When a (10-10)-oriented NiAs-type NbS surface (16.9 Å film) is calculated with r2SCAN meta-GGA, the density of states within about 0.2 eV of the Fermi level is 0.611 states/eV per atom.
We ran PET-MAD-S 1.6 (machine-learned potential) on the neutral point defect V_Mg in La2 Mg1 Si2 [P4/mbm] (30-atom cell, from the pure elements) and found that its defect formation energy is 1.4 eV.
We ran DFT-LDA on the neutral point defect V_In (site 2 of 4) in As1 In2 P1 [Cc] (32-atom cell, from the pure elements) (remark: doubtful: it includes the strain energy of another functional's geometry) and found that its defect formation energy is 4.2 eV.
When the point defect Ir_Pt in Al1 Mn1 Pt1 Ti1 [F-43m] (1 in 8) is calculated with PBEsol+DMFT, the largest lasting moment of a d shell in the paramagnet is 1.988 μB and the largest instantaneous moment of a d shell is 2.545 μB.
We ran r2SCAN meta-GGA on the neutral point defect Zn_i in Pd1 Sr2 Zn1 [R3m] (28-atom cell, from the pure elements) and found that its defect formation energy is 0.1 eV.
When a (100)-oriented Au3 O2 Rb5 surface [Pbam] (7.3 Å film) is calculated with HISS, the ionization potential is 3.8 eV.
We ran r2SCAN meta-GGA on the neutral point defect Sb_As (site 4 of 4) in As4 Ga6 P1 Sb1 [Pm] (24-atom cell) and found that its mean outward shift of the defect site's first shell of neighbours is 0.112 Å and its largest shift of a host atom is 0.141 Å.
We ran r2SCAN meta-GGA on a (100)-oriented Au1 Cs3 Ge4 surface [Pmmn] (14.2 Å film) and found that its ionization potential is 2.6 eV.
We ran PET-OMAD-S (machine-learned potential) on the neutral point defect Si_i in C5 Ge2 Si5 [P3m1] (48-atom cell, from the pure elements) and found that its defect formation energy is 1.7 eV.
We ran DFT (PBEsol) on Pt5 W1 Zn4 [P4/mmm] and found that its density of states within about 0.2 eV of the Fermi level is 0.331 states/eV per atom, its shear modulus (Hill average) is 89.15 GPa, its Young's modulus (Hill average) is 235.2 GPa, its elastic constant C11 is 394.7 GPa, its elastic constant C12 is 99.41 GPa and its elastic constant C13 is 173.0 GPa.
When the neutral point defect V_Ru (next to 2 Nb, 2 Ta and 4 Ti) in Nb1 Ru6 Ta2 Ti3 [I4/mmm] (24-atom cell, from the pure elements) is calculated with DFT (PBEsol), the defect formation energy is 1.7 eV.
When Mg substituting for Na in monoclinic NaOH [P21/m] (1 in 8) is calculated with r2SCAN meta-GGA, the substitution energy is -0.4 eV.